{"compound": "bare CoSi2(111) with the surface stacking sequence Si/Co/Si", "system": "reaction BuSH → C4H8* + HS* + H* (in which further bonds part too; BuSH = butanethiol), 1.10 nm² supercell, gas pressure 10 Pa", "method": "transition-state theory on optB88-vdW//r2SCAN+rVV10", "remark": "r2SCAN+rVV10 missed its lab check on sticking probabilities; a structure isn't fully relaxed; with estimated vibrations", "decadic logarithm of the rate coefficient in s⁻¹ for reaction out of the adsorbed state at 250 °C": 4.1}
{"compound": "AuAl", "space_group": "P21/m", "method": "r²SCAN", "remark": "not checked against measurements", "electron-phonon coupling parameter": 0.447, "xx component of the transport electron-phonon coupling constant λ_tr (along a)": 0.434, "yy component of the transport electron-phonon coupling constant λ_tr (along b)": 0.513, "zz component of the transport electron-phonon coupling constant λ_tr": 0.484, "ω_ln (log-averaged phonon frequency) [meV]": 9.30}
{"compound": "single adsorbed Co atom on Co(0001) surface-alloyed with In to 25% of the top layer", "method": "transition-state theory on RPBE", "remark": "not checked against measurements; the adatom is metastable, as it's lower once it enters or rearranges the surface; the added element's arrangement is assumed", "surface-diffusion hop rate per path, lowest-barrier direction, 25 °C [s⁻¹]": 0.046, "surface-diffusion hop rate per path, lowest-barrier direction, 100 °C [s⁻¹]": 28, "surface-diffusion hop rate per path, lowest-barrier direction, 250 °C [s⁻¹]": 43000, "surface-diffusion hop rate per path, lowest-barrier direction, 400 °C [s⁻¹]": 2.5e+06}
{"compound": "Ru (ruthenium)", "space_group": "Fm-3m", "system": "(111) ISF, ε_xx = ε_yy = −2%, with x and y in the plane", "method": "PBEsol on r2SCAN geometries", "remark": "not checked against measurements", "planar fault energy [mJ/m²]": -435}
{"compound": "IrTe2 (iridium ditelluride)", "space_group": "C2/m", "system": "relaxed using the r2SCAN functional, b the shortest axis and a the longest", "method": "r2SCAN + SOC + Boltzmann transport with a constant mean free path", "remark": "the same calculation in r2SCAN missed its lab check; so anisotropic that a polycrystal's value can lie far from the mean", "ordinary Hall effect (OHE) coefficient averaged over orientations at 295 K (weak field, negative for electrons) [×10⁻¹⁰ m³/C]": -4.21}
{"compound": "gaseous MoCpF2", "system": "name: (cyclopentadienyl)difluoromolybdenum", "method": "r2SCAN-D4//ωB97X-D3(BJ)", "remark": "not checked against measurements", "first VDE of the corresponding monoanion [eV]": 1.33}
{"compound": "gaseous MnO3⁺", "system": "rearranged, cation of: manganese trioxide", "method": "ωB97M-V//ωB97X-D3(BJ)", "remark": "spin-contaminated", "spin multiplicity of the ground state": 3}
{"compound": "reaction AlH(N(CH3)2)2* → Al(N(CH3)2)2* + H* on Al/Sc-terminated Al3Sc(111)", "method": "RPBE//rev-vdW-DF2", "remark": "this method puts whole depositions too far uphill", "ΔE_rxn (species adsorbed separately) [eV]": -0.17}
{"compound": "O-terminated TiN(111) (1 ML of O on the sites of the next N layer, with H on one third of the O atoms)", "system": "C atom (in C4HF5, which has no bond to the surface; bonded to 2 C and F) of reacted hexafluorobutadiene (split into C4HF5 (with H from the slab, with no bond to the surface) and HF (with H from the slab, with no bond to the surface)), at a coverage of 1.08/nm²", "method": "r2SCAN on r2SCAN+rVV10 geometries", "remark": "an idealized termination; other products may be lower; a charge-transfer final state, so the main line may lie higher", "Bader charge on C in the core-hole state, including the charge of the hole [e]": -0.49, "change in adsorbate Bader electron population from the ground state to the core-hole state (overestimates electron transfer)": 0.57}
{"compound": "N on O's site in amorphous In-Ga-Zn oxide (In:Ga:Zn = 1:3:2)", "system": "at an O site originally bonded to Ga at 1.79 Å, Zn at 1.94 Å, Zn at 2.10 Å, In at 2.41 Å", "method": "HISS", "remark": "a learned potential made the glass; not checked against measurements, and a related check on crystals missed; one site in one model", "incorporation energy of ½N2 into the O vacancy (initial charge 0, final charge -1, Fermi energy at the CBM, negative if exothermic) [eV]": 0.53, "incorporation energy of ½N2 into the O vacancy (initial charge +2, final charge -1, Fermi energy at the CBM, negative if exothermic) [eV]": -1.80}
{"compound": "gas-phase reaction CH3CH(CH3)NH2 → CH3CHCH2 + NH3", "method": "rev-vdW-DF2//PBE0-D3(BJ)", "remark": "not checked against measurements", "molar reaction enthalpy at 298 K [kJ mol⁻¹]": 60.8}
{"compound": "monoclinic zirconia", "space_group": "P21/c", "system": "Ge on the Zr site (GeZr)", "method": "DD-RSH-CAM", "shortest Ge–O bond length, q = +2 [Å]": 1.84, "germanium displacement from the lattice site in the +2 charge state [Å]": 0.46, "shortest Ge–O bond length, q = 0 [Å]": 1.83, "germanium displacement from the lattice site in the 0 charge state [Å]": 0.20, "shortest Ge–O bond length, q = -2 [Å]": 1.93, "germanium displacement from the lattice site in the -2 charge state [Å]": 0.33}
{"compound": "product complex (PC) of WF6(g) + Si(OSiH3)3(g) → WF5(g) + SiF(OSiH3)3(g)", "system": "doublet; second reactant: a molecular model of an E′ centre, which is a threefold Si with an unpaired electron; surface modeled: silica", "method": "PBE0-D3(BJ)//ωB97X-D3(BJ) (ωB97X-V for some structures)", "remark": "not checked against measurements; strong spin-orbit coupling is left out", "H − H(separated reactants) at 298 K [kJ mol⁻¹]": -268.0}
{"compound": "isolated system of one neutral beryllium atom and one neutral krypton atom", "system": "pair potential normalized to the Coulomb repulsion of the bare nuclei, lowest electronic state obtained", "method": "scalar-relativistic r2SCAN", "remark": "not checked against measurements", "screening function at an interatomic distance of 0.8 Å": 0.0346, "screening function at an interatomic distance of 0.9 Å": 0.0265, "screening function at an interatomic distance of 1 Å": 0.0201, "screening function at an interatomic distance of 1.1 Å": 0.0150, "screening function at an interatomic distance of 1.2 Å": 0.0111, "screening function at an interatomic distance of 1.3 Å": 0.00824}
{"compound": "ZrO2 (polar orthorhombic Pca2₁) doped with Y on 6.25% of the cation sublattice and charge-balanced by vacancies on 1.56% of O sites", "system": "(001) film, biaxial strain ε = +2%, one Zr30Y2O63 quasirandom cell, lowest-lying unconstrained +P to −P path found, 32 f.u.", "method": "r2SCAN+rVV10", "transition-state cell volume normalised by the number of cation sites [Å³]": 35.39, "calculated band gap (at the transition state) [eV]": 3.97}
{"compound": "a free-standing (111) film of 8 cation layers cut from polar orthorhombic (Pca21) HfO2", "system": "polar axis c, with 1 × (F⁻ added on the positive face and O replaced by F on the negative face) per 45 Å² cell", "method": "one-shot HSE06 on r2SCAN+rVV10 orbitals and geometries", "remark": "this method missed its lab check; the k-mesh can miss a band edge", "E_vac − E_VBM(bulk) at the positive polar surface [eV]": 8.79, "bulk-based ionization potential (IP) of the negative polar face [eV]": 7.94}
{"compound": "reaction Co(CH2CHCH2)* → Co* + CH2CHCH2* on Co/Si-terminated CoSi(100) precovered with 8.5 SiCl per nm²", "system": "1.17 nm² of surface per periodic cell", "method": "harmonic transition-state theory on RPBE//rev-vdW-DF2", "remark": "the layer rearranges into a higher form than its reference, and a lower one may exist; the program warned about an electronic state; an adsorbed state may be short-lived; the search may have missed a lower arrangement of the layer; a lower path may have been missed; no saddle, and the path may rise further", "lg(k_rev/s⁻¹) at 300 °C, site-normalised, unit coverages": -5.1}
{"compound": "4H-SiC", "space_group": "P63mc", "system": "Ga on C's site, 4H polytype, hexagonal (h) C site, charge -1, no free-carrier scattering, averaged over directions", "method": "PBEsol (partly with r2SCAN force constants) + T-matrix and Boltzmann transport", "remark": "the same calculation in r2SCAN missed its lab check on dopants that give free carriers; the defect's scattering is probably a little low", "lattice thermal conductivity (LTC) with 1 × 10^17 defects/cm^3 at room temperature [W/m-K]": 421, "lattice thermal conductivity κ_L (300 K, 1e18 defects/cm³) [W/m-K]": 394, "κ_ph (T = 300 K, n_def = 1 × 10¹⁹ cm⁻³) [W/m-K]": 302, "lattice thermal conductivity (LTC) with 1 × 10^20 defects/cm^3 at room temperature [W/m-K]": 161}
{"compound": "Si (silicon)", "system": "substitutional Se atom paired with a substitutional Al atom (SeSi–AlSi), in the q = +1 charge state", "method": "r²SCAN", "remark": "such values missed their lab check; one k-point can split like atoms by about 0.3 eV; the frozen core may make Si's shifts 10 to 20% too large", "initial-state chemical shift of the Si 2p binding energy with respect to the defect-free host, averaged over 3 atoms located 3.0 Å from the center of the defect [eV]": -0.25, "initial-state chemical shift of the Si 2p binding energy with respect to the defect-free host, averaged over 3 atoms located 3.1 Å from the center of the defect [eV]": 1.22, "initial-state chemical shift of the Si 2p binding energy with respect to the defect-free host, averaged over 3 atoms located 4.0 Å from the center of the defect [eV]": 0.40, "initial-state chemical shift of the Si 2p binding energy with respect to the defect-free host, averaged over 3 atoms located 4.8 Å from the center of the defect [eV]": 0.13, "initial-state chemical shift of the Si 2p binding energy with respect to the defect-free host, averaged over 3 atoms located 4.9 Å from the center of the defect [eV]": 0.40}
{"compound": "Ga-doped 4H-SiC (P6₃mc, 1.3×10²¹ cm⁻³, 2.78% of C sites substituted)", "system": "periodically repeated neutral dopants, h site coordinated by 4 Si, r2SCAN lattice constants of the pristine host, site symmetry 3m, no SOC", "method": "LAK on r2SCAN geometries", "remark": "not checked against measurements; another form is close in energy, and other methods may prefer it", "total magnetic moment per dopant [μ_B]": 1, "atom-resolved magnetic moment M(Ga) [μ_B]": 0.27, "magnetic moment on the atoms neighboring Ga [μ_B]": 0.17}
{"compound": "amorphous In-Ga-Zn oxide (In:Ga:Zn = 5:1:3)", "system": "O atom (bonded to 1 In, 1 Ga and 1 Zn at 1.83 to 2.15 Å), defect-free, quenched sample 3", "method": "r2SCAN with semicore states", "remark": "such values missed their lab check; a learned potential made the glass", "C_Q (e²qQ/h) of ¹⁷O [MHz]": 3.33}
{"compound": "reaction [Ti(H3SiO4)(OH)3(H2O)2] + H4SiO4 ⇌ [TiO(H3SiO4)2(H2O)2] + 2 H2O in aqueous solution", "system": "ligand, in any protonation state: silicate", "method": "r2SCAN-D4/SMD//B3LYP-D4 with 12 explicit outer waters", "remark": "not checked against measurements, and ωB97M-V/SMD's mean absolute error on binding constants is 1.8 log units", "log K at 25 °C": 4.3}
{"compound": "isolated system of one neutral arsenic atom and one neutral osmium atom", "system": "lowest electronic state found, classical scattering, repulsive part of the potential, vs. center-of-mass energy", "method": "scalar-relativistic r2SCAN", "remark": "not checked against measurements", "cross section for momentum transfer at an energy of 100 eV [Å²]": 4.66, "cross section for momentum transfer at an energy of 300 eV [Å²]": 3.04, "cross section for momentum transfer at an energy of 1000 eV [Å²]": 1.72, "cross section for momentum transfer at an energy of 3000 eV [Å²]": 0.967}
{"compound": "AlN (aluminum nitride)", "system": "C on the N site paired with B on the Al site (CN–BAl), charge -1, atom: B with 1 C at 1.63 Å and 3 N at 1.69 to 1.74 Å, part of the defect", "method": "r²SCAN", "ground-state partial charge on boron from Bader analysis [e]": 2.01}